Calculated properties

| Formula | Space group | Case | Theory | Result |
|---|---|---|---|---|
| MgCuZnO3 | P3m1 | on the lattice of MgCdZnO3 | PBEsol | mean NN distance 2.025 Å; average Cu-site bond length (4 nearest neighbors) 2.042 Å |
| GeNi2PdSi4 | Pm | - | r2SCAN+rVV10 | calculated Eg 0.00 eV |
| luzonite-type In0.75Ga0.25As | P-43m | - | PET-OMat-S (machine-learned potential) | ΔHf -0.25 eV per atom |
| ZrGeO4 (zirconium germanate) | P-4m2 | at 3 GPa | LDA | me* 0.26 mₑ |